Simulation summary

Formula  Method  Lowest ω_opt(Γ) (< 0 if imaginary) [1/cm]
cubic Laves phase SrAl2  PET-OMat-S (machine-learned potential)  128.3